First-principles data

Q: What does r2SCAN give for the (112) T-O4TaY surface [I4_1/a] (O-terminated, with 2 O beneath, from the bulk band edges)?
A: The electron affinity is 2.88 eV.

Task: estimate the r2SCAN result for the (10-1) surface of CsLa(SO4)2 [P21/c] (ending in Cs (out of CsLaO) over O, O, O, S, LaO (out of CsLaO) and 2 O, from the bulk band edges).
Answer: electron affinity 1.20 eV